DFT results

At the AM05 level, cubic intermetallic NiCo [Pm-3m, cubic] shows a calculated band-gap energy of 0.0 eV.